Calculated properties

copper on the gallium site near the interface of a-Al2O3 on a-InGa3Zn2O8, 0.4 Å from interface 1 in a-InGa3Zn2O8, coordinated by 4 O | hybrid DFT (HSE06) (remark: one site in one model; a metastable level; the glass itself may hold the carrier; includes a wider rearrangement of the stack; not converged with the cell's size; its depth differs with its charge; includes rebonding) | vertical transition level relative to the a-InGa3Zn2O8 valence band maximum, q = +3 → +2 1.78 eV | relaxation energy after the vertical transition from charge +3 to +2 1.22 eV | configuration-coordinate difference ΔQ between the +3 and +2 charge states 4.9 amu^½ Å